First-principles data

W-Mo-Cr compound WMoCr, thin (100)-oriented layer, around 9 Å in thickness, indices relative to the ordered structure's axes, outermost Cr exchanged for Mn by DFT (PBEsol) -> average distance from each atom to its closest neighbor 2.537 Å, height difference Δz between the highest and lowest atoms 7.513 Å, d<sub>NN</sub> between a substituted site and the rest of the film 2.458 Å
Au4In (space group I4/m), (100) surface, 13.2 Å film by r2SCAN meta-GGA -> average distance from each atom to its closest neighbor 2.797 Å, distance between the top and bottom atomic planes of the slab 11.65 Å, min. internuclear distance 2.735 Å
gadolinium tritelluride (space group Cmcm), 2D sheet, 2 ML by rVV10 -> average distance from each atom to its closest neighbor 3.179 Å, height difference Δz between the highest and lowest atoms 22.39 Å, average interlayer distance d 13.09 Å
Ti-Pd-Ni compound Ti<sub>3</sub>PdNi<sub>2</sub> (space group P4/mmm), (110) face, 7.9 Å slab by r2SCAN meta-GGA -> average distance from each atom to its closest neighbor 2.497 Å, distance between the top and bottom atomic planes of the slab 6.693 Å, min. internuclear distance 2.427 Å
ordered PbSnS<sub>1.5</sub>Se<sub>0.5</sub> (space group P4mm), (110) face, 14.7 Å slab by HSE06 hybrid DFT -> average distance from each atom to its closest neighbor 2.699 Å, distance between the top and bottom atomic planes of the slab 11.82 Å, min. internuclear distance 2.544 Å
hafnium selenide (Hf<sub>4</sub>Se) (space group I-42d), (100) face, 8.2 Å slab by r2SCAN meta-GGA -> average distance from each atom to its closest neighbor 2.940 Å, distance between the top and bottom atomic planes of the slab 6.131 Å, min. internuclear distance 2.915 Å
Hf-Zr-Co-Ni compound HfZrCoNi (space group Amm2), (110) face, 6.3 Å slab by r2SCAN meta-GGA -> average distance from each atom to its closest neighbor 2.522 Å, distance between the top and bottom atomic planes of the slab 4.924 Å, min. internuclear distance 2.415 Å
Ag-Cu-Al compound Ag<sub>3</sub>Cu<sub>2</sub>Al<sub>3</sub> (space group R3m), (11-20) face, 5.7 Å slab by r2SCAN meta-GGA -> average distance from each atom to its closest neighbor 2.557 Å, distance between the top and bottom atomic planes of the slab 4.239 Å, min. internuclear distance 2.404 Å
yttrium gold silicide (YAuSi) (space group P6<sub>3</sub>mc), (11-20) face, 8.5 Å slab by r2SCAN meta-GGA -> average distance from each atom to its closest neighbor 2.607 Å, distance between the top and bottom atomic planes of the slab 6.537 Å, min. internuclear distance 2.420 Å
B19 TiAu martensite, (100) face, 13.8 Å slab by r2SCAN meta-GGA -> average distance from each atom to its closest neighbor 2.789 Å, distance between the top and bottom atomic planes of the slab 11.53 Å, min. internuclear distance 2.754 Å
Mg2ZnS2Se (space group Cmc21), (100) surface, 6.0 Å film by HSE06 hybrid DFT -> average distance from each atom to its closest neighbor 2.380 Å, distance between the top and bottom atomic planes of the slab 4.114 Å, min. internuclear distance 2.346 Å
zirconium aluminum carbide (Zr<sub>2</sub>AlC) (space group R-3m), (11-20) face, 9.9 Å slab by r2SCAN meta-GGA -> average distance from each atom to its closest neighbor 2.393 Å, distance between the top and bottom atomic planes of the slab 8.216 Å, min. internuclear distance 2.158 Å
Pt4 S3 Se7 V1 (space group Cm), 2D sheet, 1 layer thick by r2SCAN+D3(BJ) -> average distance from each atom to its closest neighbor 2.432 Å, height difference Δz between the highest and lowest atoms 3.278 Å, unit-cell parameter a 3.597 Å, lattice constant b 30.64 Å
ordered In<sub>0.6</sub>Ga<sub>0.4</sub>Sb (space group I-4m2), (100) face, 4.5 Å slab by r2SCAN meta-GGA -> average distance from each atom to its closest neighbor 2.697 Å, distance between the top and bottom atomic planes of the slab 3.155 Å, min. internuclear distance 2.609 Å
antimony phosphide (space group R3m), 2D sheet, 5 ML by r2SCAN+D3(BJ) -> average distance from each atom to its closest neighbor 2.605 Å, height difference Δz between the highest and lowest atoms 15.47 Å, average interlayer distance d 3.532 Å
Y-Zn-Al compound Y<sub>3</sub>Zn<sub>2</sub>Al<sub>3</sub> (space group Cmcm), (110) face, 8.1 Å slab by r2SCAN meta-GGA -> average distance from each atom to its closest neighbor 2.720 Å, distance between the top and bottom atomic planes of the slab 6.993 Å, min. internuclear distance 2.548 Å
Hf-Ni-Sn compound Hf<sub>4</sub>NiSn (space group P4/mcc), (101) face, 8.4 Å slab by r2SCAN meta-GGA -> average distance from each atom to its closest neighbor 2.660 Å, distance between the top and bottom atomic planes of the slab 7.233 Å, min. internuclear distance 2.503 Å
titanium tantalum germanide (Ti<sub>2</sub>TaGe<sub>2</sub>) (space group P4/mbm), (100) face, 6.8 Å slab by r2SCAN meta-GGA -> average distance from each atom to its closest neighbor 2.599 Å, distance between the top and bottom atomic planes of the slab 5.428 Å, min. internuclear distance 2.577 Å
Al2 Bi1 O8 Sb1 (space group Cmmm), (010) face, 9.8 Å slab by r2SCAN meta-GGA -> average distance from each atom to its closest neighbor 1.920 Å, distance between the top and bottom atomic planes of the slab 9.251 Å, min. internuclear distance 1.815 Å
Co2ZnGe (space group P4/mmm), (110) surface, 4.0 Å film by r2SCAN meta-GGA -> average distance from each atom to its closest neighbor 2.497 Å, distance between the top and bottom atomic planes of the slab 2.864 Å, min. internuclear distance 2.484 Å
Nb2RuTe4 (space group C2/m), (110) surface, 3.5 Å film by r2SCAN meta-GGA -> average distance from each atom to its closest neighbor 2.673 Å, distance between the top and bottom atomic planes of the slab 3.106 Å, min. internuclear distance 2.662 Å
lanthanum nickel zinc oxide (La<sub>2</sub>NiZnO<sub>6</sub>) (space group R-3), (11-20) face, 8.2 Å slab by r2SCAN meta-GGA -> average distance from each atom to its closest neighbor 1.972 Å, distance between the top and bottom atomic planes of the slab 7.532 Å, min. internuclear distance 1.790 Å
Sr-Rh-Zn compound Sr<sub>3</sub>Rh<sub>4</sub>Zn<sub>2</sub>, thin (001)-oriented layer, around 8 Å in thickness, indices relative to the ordered structure's axes, outermost Rh exchanged for Pd by DFT (PBEsol) -> average distance from each atom to its closest neighbor 2.697 Å, height difference Δz between the highest and lowest atoms 6.537 Å, d<sub>NN</sub> between a substituted site and the rest of the film 2.547 Å
Fe3PtNi3 (space group I4mm), (100) surface, 3.8 Å film by r2SCAN meta-GGA -> average distance from each atom to its closest neighbor 2.378 Å, min. internuclear distance 2.245 Å
C1 Si7 (space group I-42m), (100) face, 12.9 Å slab by r2SCAN meta-GGA -> average distance from each atom to its closest neighbor 2.104 Å, distance between the top and bottom atomic planes of the slab 11.28 Å, min. internuclear distance 1.931 Å
V-Rh-Pt compound V<sub>5</sub>RhPt<sub>4</sub> (space group P4/mmm), (101) face, 10.6 Å slab by r2SCAN meta-GGA -> average distance from each atom to its closest neighbor 2.526 Å, distance between the top and bottom atomic planes of the slab 10.06 Å, min. internuclear distance 2.328 Å
Ta5WRu4 (space group P4/mmm), (110) surface, 9.0 Å film by r2SCAN meta-GGA -> average distance from each atom to its closest neighbor 2.636 Å, distance between the top and bottom atomic planes of the slab 6.808 Å, min. internuclear distance 2.512 Å
Pb4 S3 Se2 Sn1 (space group Imm2), (100) face, 8.4 Å slab by HSE06 hybrid DFT -> average distance from each atom to its closest neighbor 2.731 Å, distance between the top and bottom atomic planes of the slab 6.540 Å, min. internuclear distance 2.593 Å
antimony pentaselenide (space group C2/m) by rev-vdW-DF2 (remark: doubtful) -> average distance from each atom to its closest neighbor 2.673 Å, unit-cell parameter a 13.81 Å, lattice parameter c 8.308 Å
La4Pd2Sn5 (space group C2/m), (110) surface, 8.6 Å film by r2SCAN meta-GGA -> average distance from each atom to its closest neighbor 2.881 Å, distance between the top and bottom atomic planes of the slab 7.343 Å, min. internuclear distance 2.678 Å
PtNiAl3 (space group P3m1), (11-20) surface, 4.1 Å film by r2SCAN meta-GGA -> average distance from each atom to its closest neighbor 2.458 Å, distance between the top and bottom atomic planes of the slab 2.119 Å, min. internuclear distance 2.431 Å
dibarium trisilicate (space group P2<sub>1</sub>/c), (100) face, 12.4 Å slab by HSE06 hybrid DFT -> average distance from each atom to its closest neighbor 1.754 Å, distance between the top and bottom atomic planes of the slab 11.39 Å, min. internuclear distance 1.579 Å